At the RPBE//r²SCAN+rVV10 level, the etch step (*Si)(*SiH)SiF2 + H2O2(g) → (*SiH)SiF2(OH) + *Si(OH) (H2O2 breaking the Si-Si back bond; once the site has reacted with 1 HF) on H-terminated Si(110) (one H per surface Si atom) (1.25 nm² cell) (remark: not checked against measurements) shows an adsorption energy E_ads before reaction (negative = exothermic) of 0.02 eV and an energy of reaction (infinitely separated reactants to product) of -5.18 eV.
According to HSE06, O interstitial in amorphous InGaZnO4 (mean over sites) (remark: a learned potential made the glass; not checked against measurements; it may sooner change its charge at some sites; a lower hop is often missed) has a lowest single-hop barrier (charge -2, the spare oxide ion moves on) of 0.94 eV.
According to r²SCAN ΔSCF on r²SCAN+rVV10 geometries, a surface Co atom (bonded to 9 Co, and to Cl of the adsorbate; level with the adsorbate-free surface's top heavy atom; one of 8 alike) beside reacted WCl6 (split into Cl4W (on Co) and 2 × Cl (on Co)) on clean Co(0001) (coverage 1.19 per nm²) (remark: its lab check passed, but had no case like this; its calibration, in a metal, may not carry over; other products may be lower; about the mean of a spin-split line) has a BE(Co 2p3/2) relative to the Fermi edge with single-line experimental calibration of 778.23 eV.
According to r²SCAN+rVV10 + harmonic transition-state theory on rescaled r²SCAN geometries and vibrations, He_i diffusion in NbAl3 in I4/mmm (in the fastest direction, within the (001) plane, under 1 bar of He, as if the solution stayed dilute and no compound formed) (remark: not checked against measurements; one hop wasn't confirmed by a DFT saddle, so a barrier may be higher) has a log10 P (permeability in atoms/m/s, T = 100 °C) of -48.2, a log10 P (permeability in atoms/m/s, T = 400 °C) of -19.4 and a log10 P (permeability in atoms/m/s, T = 800 °C) of -6.0.
According to transition-state theory on RPBE//r²SCAN+rVV10, the ligand transfer F* + SiBr4 → Br* + SiFBr3, which hands Br to a top Al atom (originally bonded to 4 F and 2 O) on a-AlOF (1.39 nm² cell) (remark: r2SCAN+rVV10 missed its lab check on barriers; a lower path may exist; one site of one small amorphous model; the barrier may be largely the molecule's release from another site; the starting site has a lower form) has a common logarithm of the reaction frequency per free site in s⁻¹ at 150 °C, gas supplied at 1 Torr of -26.5, a common logarithm of the reaction frequency per free site in s⁻¹ at 250 °C, gas supplied at 1 Torr of -21.5 and a common logarithm of the reaction frequency per free site in s⁻¹ at 350 °C, gas supplied at 1 Torr of -18.0.
At the LAK on r²SCAN geometries level, an O atom (bonded to 1 In and 2 Zn; 3.90 Å from the defect) at interstitial H (charge -1; as a hydroxyl; nearest metals Zn at 2.4 Å, Zn at 2.4 Å, Zn at 2.7 Å, Zn at 2.8 Å and Zn at 2.9 Å) in amorphous In-Zn mixed oxide with a molar In-to-Zn ratio of 1:3 (remark: such values missed their lab check; a learned potential made the glass; it may ionize in a larger cell; metals trap two of the electrons, and in HSE06 such forms are almost never as stable as charge +1; includes a lasting rearrangement of the glass) shows a nuclear quadrupole coupling constant C_Q of ¹⁷O of 4.15 MHz.
According to r²SCAN on r²SCAN+rVV10 geometries, an O atom (in C5HF6O2; bonded to C, and to Sn of the surface; one of 2 alike) of reacted hexafluoroacetylacetone (enol) (split into C5HF6O2 (on Sn) and H (on O)) on bare rutile-phase SnO2 (110) substrate (coverage 0.78 per nm²) (remark: other products may be lower) has a ground-state q_Bader(O) of -1.22 e, a Bader charge on O in the core-hole state, including the charge of the hole of -0.73 e and a gain in QTAIM electron population of the adsorbate due to the core hole (exaggerates the charge transfer) of 0.26.
According to PBEsol on HSE06 geometries, the Ca_Al–Ge_Al complex in 2H-AlN (charge -1, spin 1/2, about C1 symmetry) (remark: this charge is never the stable one) has a total spin-up minus spin-down population of the Al atoms of 0.22 electrons, a total spin-up minus spin-down population of the Ca atoms of 0.00 electrons, a total spin-up minus spin-down population of the Ge atoms of 0.25 electrons and a total spin-up minus spin-down population of the N atoms of 0.54 electrons.
According to r²SCAN, interstitial I in TaC in Fm-3m (I takes a site of C and pushes that atom out, under 1 bar of I2, if no compound forms) (remark: not checked against measurements; the small cell strains the interstitial, raising its energy) has a log₁₀ solubility of I (I/host atomic ratio) at 100 °C of -197.1, a log₁₀ solubility of I (I/host atomic ratio) at 400 °C of -111.3 and a log₁₀ solubility of I (I/host atomic ratio) at 800 °C of -71.5.
At the harmonic transition-state theory on r²SCAN+rVV10//rev-vdW-DF2 level, the reaction cyclo[CCH2CH2CHCHCH2CHCH]* + O* → cyclo[CCH2CH2CHCCH2CHCH]* + OH* on Rh(100) (remark: the same calculation in rev-vdW-DF2 missed its lab check on barriers) shows a 200 °C forward rate constant per site at unit coverages, log10(k/s⁻¹) of 0.7, a 300 °C forward rate constant per site at unit coverages, log10(k/s⁻¹) of 2.9, a 400 °C forward rate constant per site at unit coverages, log10(k/s⁻¹) of 4.4 and a common logarithm of the rate constant of the back reaction in s⁻¹ per site, at 300 °C and unit coverages of 0.7.
At the HSE06 level, Ni on Y's site in cubic Y2O3 in Ia-3 (on the Y site with 6 O neighbours at a mean 2.28 Å, net spin 2 μB at charge -1 and 1 μB at charge -2, in a metastable form at charge -2) (remark: such values missed their lab check) shows a ΔE_rel at q = -1, initial geometry q = -2 of 1.89 eV.
At the r²SCAN+rVV10 level, the reaction O-H* + O-VCl3* → (O)2VCl2* + HCl (later ligand exchange; following O-H* + VCl4 → O-VCl3* + HCl; the grafted V is bonded to one O and one OH of the surface) on a-SiO2 with 4.1 OH/nm² (1.45 nm² cell) (remark: this method missed its lab check on barriers; one patch of a glass that a learned potential made) shows an E_a of 0.87 eV and a reverse activation energy from the adsorbed products of 0.44 eV.
According to r²SCAN, an O atom (bonded to 4 In; 3.19 Å from the defect) at interstitial H (charge +1; as a hydroxyl; nearest metals In at 2.7 Å, Zn at 2.7 Å, Zn at 2.8 Å, In at 2.8 Å and In at 2.9 Å) in non-crystalline In–Ga–Zn oxide with [In]:[Ga]:[Zn] = 4:1:1 (remark: such values missed their lab check; a learned potential made the glass) has a nuclear quadrupole coupling constant C_Q of ¹⁷O of -3.00 MHz and a quadrupolar asymmetry of 0.50.
At the LDA level, a bilayer of α-In2Se3-type In2Te3 (fourfold side up) on α-In2Se3-type In2Te3 (fourfold side down) sliding from AbBcA BaCcB to AbBcA CbAaC stacking (sites lettered from the bottom, anions in capitals) (remark: not checked against measurements; a layer's own planes slip at some shifts, so it may keep its form only by symmetry; a change to the β form may be easier than sliding) shows a potential energy barrier for sliding one layer over the other of 37.76 meV per unit cell and an E_barrier/A for interlayer sliding of 2.398 meV/Å^2.
According to RPBE//rev-vdW-DF2, CH3OH* dissociation to CH2OH* + H* on CH2CHCH2/Ir(211) with 1.8 CH2CHCH2 species/nm² (1.09 nm² cell) has an activation barrier relative to the adsorbed reactant of 0.60 eV, a reverse barrier referenced to the products adsorbed separately of 1.19 eV and a change in transition-state energy from the clean surface, with both energies relative to the gas of 0.33 eV.
According to r²SCAN, an O atom (bonded to 3 Ga; 3.92 Å from the defect) at interstitial H (charge -1; as H on metal; nearest metals Ga at 1.6 Å, Ga at 2.0 Å, Ga at 3.1 Å, Ga at 3.6 Å and Ga at 3.6 Å) in a-Ga2O3 (remark: such values missed their lab check; a learned potential made the glass; usually not the lowest form at this charge) has a nuclear quadrupole coupling constant C_Q of ¹⁷O of 3.83 MHz and a quadrupolar asymmetry of 0.47.
According to rev-vdW-DF2, AlCl3* → AlCl2* + Cl* on F-precovered, Al-terminated RuAl(100) (13.0 F/nm²) (1.07 nm² cell) (remark: this method missed its lab check on clean surfaces' barriers; the surface itself rearranges; the layer rearranges into a higher form than its reference, and a lower one may exist; the barrier may be too high, as the path starts above the reactants' lowest state; the saddle has no imaginary mode on a rigid slab) has an activation barrier relative to the adsorbed reactant of 0.37 eV.
According to harmonic transition-state theory on r²SCAN+rVV10//rev-vdW-DF2, the reaction TaF5* → TaF4* + F* on Al-terminated Al3Ta(110) precovered with 3.6 CH3CH(CH2)CH3 per nm² (1.4 nm² cell) (remark: the same calculation in rev-vdW-DF2 missed its lab check on clean surfaces' barriers; the layer rearranges into a higher form than its reference, and a lower one may exist; an adsorbed state may be short-lived; may be too fast, as any rise to the separated fragments isn't counted) has a log10(k_f/s⁻¹) at 200 °C of 11.6, a log10(k_f/s⁻¹) at 300 °C of 11.8 and a log10(k_f/s⁻¹) at 400 °C of 12.0.
At the HSE06 on r²SCAN geometries level, Bi_P substitutional defect at a 30° Shockley partial with In core in InP in F-43m (Burgers vector 1/6⟨112⟩, line along ⟨110⟩, glide plane (111), core structure: glide set, with its core atoms paired along the line, one defect per 16.7 Å of line) (remark: the same calculation in r2SCAN missed its lab check in Si) shows a segregation energy to the dislocation for charge state 0, sign chosen so that positive means attraction of 0.43 eV.
According to RPBE on rescaled r²SCAN geometries, the P_i defect in NbSi2 in P6222 (most stable site, P next to 4 Si and 4 Nb, P taken from PH3 with release of H2) (remark: not checked against measurements) has a solution energy E_sol excluding zero-point energy of 3.18 eV and a dissolution energy with r2SCAN zero-point correction of 3.02 eV.
According to HSE06 at r²SCAN's lattice, the Sc_Mg–H_i complex in MgO in Fm-3m (charge 0, C3v symmetry, local vibrational mode: the 2nd highest of 2, 2-fold degenerate) has a vibrational frequency in the harmonic approximation of 1593 cm^-1.
According to LAK on r²SCAN geometries, an In atom (bonded to 6 O; 2.69 Å from the defect) at interstitial H (charge -1; as a hydroxyl; nearest metals In at 2.6 Å, In at 2.7 Å, In at 2.8 Å, In at 3.5 Å and In at 3.6 Å) in a-In2O3 (remark: such values missed their lab check, which had only other elements; a learned potential made the glass; the structure isn't a minimum in HSE06; it may ionize in a larger cell; metals trap two of the electrons, and in HSE06 such forms are almost never as stable as charge +1; includes a lasting rearrangement of the glass; the sign means little, as η is near 1) has a ¹¹⁵In C_Q of 153 MHz.
At the r²SCAN on HSE06 geometries level, the S_C–S_C complex in 4H-SiC (4H polytype, charge +1, spin 1/2, on the hexagonal site of C and the quasi-cubic site of C, about Cs symmetry, nucleus: C with 4 Si at 1.84 to 1.89 Å, 1.86 Å from the atom with the most spin, mean of 2 alike) shows a net spin within the atom's Voronoi cell of 0.027 electrons.
According to PBEsol ΔSCF on r²SCAN+rVV10 geometries, a surface Zr atom (bonded to 6 O, and to Cl of the adsorbate; 1.1 Å below the adsorbate-free surface's top heavy atom) beside the adsorbed product of the step O-H* + AlMe2Cl → O-AlMeCl* + CH4 on OH-terminated m-ZrO2(001) (7.5 bridging OH nm⁻²) (coverage 0.93 per nm²) (remark: its lab check passed, but had no case like this; the product may have lower forms; less sure for a transition metal in a compound) has a Zr 3d5/2 relative binding energy (substrate line set to zero) of 0.01 eV.
At the ωB97X-D3(BJ) level, the transition state for the gas-phase ligand-exchange reaction Sn(CH3)4 + BH3 → SnH(CH3)3 + BH2CH3 (singlet path) shows an incipient B–C bond distance of 2.03 Å and a B–C Mayer bond order (forming bond) of 0.46.
According to r²SCAN+rVV10, a surface N atom (bonded to 3 Ga, and to Al of the adsorbate; level with the adsorbate-free surface's top heavy atom) beside intact adsorbed AlMe2Cl on bare, unpassivated (10-10) GaN (coverage 1.01 per nm²) (remark: at best metastable, as a reacted form is lower) has a r(N-Ga) of 1.92 Å and a bond length between surface N and adsorbate Al of 1.91 Å.
At the HSE06 on r²SCAN+rVV10 geometries level, wurtzite GaN with Li on 12.5% of the cation sites and Ti on 25% of the cation sites (stress-free, one quasi-random Ga30Ti12Li6N48 cell, lowest unconstrained path found for polarization reversal in 48 formula units) (remark: not checked against measurements) shows a barrier height for polarization switching of 55.0 meV per formula unit.
According to r²SCAN, an O atom (bonded to 1 Ga and 3 Zn; 2.67 Å from the defect) at an O vacancy (charge 0; the missing O was bonded to 4 Zn; nearest metals Zn at 1.6 Å, Zn at 1.8 Å, Zn at 1.8 Å, Zn at 2.9 Å and Zn at 3.1 Å) in non-crystalline In–Ga–Zn oxide with [In]:[Ga]:[Zn] = 1:3:6 (remark: such values missed their lab check; a learned potential made the glass) has a nuclear quadrupole coupling constant C_Q of ¹⁷O of -2.97 MHz and a quadrupolar asymmetry of 0.69.
According to PBEsol on HSE06 geometries, an O vacancy with added N (charge -1; at the interface; nearest its centre are N at 0.0 Å, Si at 1.7 Å and Ga at 1.9 Å) in a stack of amorphous SiO2 on amorphous InGaZnO4 (remark: atoms' shifts narrowly missed their lab check; one small model of the interface; includes a wider rearrangement of the stack) has a defect-induced initial-state Si 2p CLS of a single atom at 1.7 Å from the centre of the defect of -0.04 eV, a defect-induced initial-state Ga 2p CLS of a single atom at 1.9 Å from the centre of the defect of -0.35 eV, a defect-induced initial-state Zn 2p CLS of a single atom at 2.0 Å from the centre of the defect of -0.04 eV, a defect-induced initial-state In 3d CLS of a single atom at 2.2 Å from the centre of the defect of 0.06 eV, a defect-induced initial-state O 1s binding-energy shift for one atom 2.8 Å from the defect center (3rd highest value among 3 site types at that distance) of -0.27 eV and an initial-state O 1s chemical shift caused by the defect, mean over 2 atoms at d = 2.8 Å from the defect's centre, the 2nd highest of 3 groups there of -0.19 eV.
At the r²SCAN ΔSCF on r²SCAN+rVV10 geometries level, a C atom (bonded to 2 F and 2 C; C-F 1.33 Å, C-C 1.57 to 1.58 Å; one of 3 alike) of intact adsorbed octafluorocyclobutane on pristine β-Si3N4(0001) (coverage 0.67 per nm²) (remark: its lab check passed, but had no case like this; the surface is metastable, as it has a lower form; at best metastable, as a reacted form is lower; less sure, as electrons probably drifted into a level that the hole pulls down) shows a C 1s core ionization energy (relative to the vacuum level of the surface with no adsorbate, calibrated using one experimental peak) of 296.88 eV.
At the r²SCAN + T-matrix and Boltzmann transport level, the Zr_Al defect in corundum (Al2O3) (neutral, 1 unpaired electron, 1e20 defects/cm³, averaged over directions) (remark: this method missed its lab check; leaves out scattering by the defect's spin or reorientation) shows a decrease in the lattice contribution to the thermal conductivity at 300 K of 31 % and an extra thermal resistivity at T = 300 K of 11 m K/kW.
At the transition-state theory on PBEsol with r²SCAN+rVV10's prefactor level, a single cobalt adatom on Mo(110) whose surface layer is a quarter Sb (remark: not checked against measurements; the adatom is metastable, as it's lower once it enters or rearranges the surface; functionals disagree on its spin; the added element's arrangement is assumed) shows a site-to-site jump frequency per path along the easiest direction at 25 °C of 0.00020 s⁻¹, a site-to-site jump frequency per path along the easiest direction at 100 °C of 0.34 s⁻¹, a site-to-site jump frequency per path along the easiest direction at 250 °C of 1600 s⁻¹ and a site-to-site jump frequency per path along the easiest direction at 400 °C of 170000 s⁻¹.